DFT results

Q: What does HSE06 give for BaSrHfTiO6 in Pmm2?
A: The computed smallest direct gap is 4.085 eV.

Task: estimate the PET-MAD-S 1.6+D3(BJ) (machine-learned potential) result for SnSSe in P-3m1 (ε_biax = +1.5% in the (0001) plane, all other strains zero) (remark: without LO-TO splitting).
Answer: highest zone-center phonon 328 cm⁻¹

Task: estimate the r2SCAN result for KNa3Ga6 in I4mm (at 4.5 GPa).
Answer: change in volume -10.82 %

Task: estimate the PBE result for In2AlAsSb2 in P3m1.
Answer: volume 32.0 Å³ per atom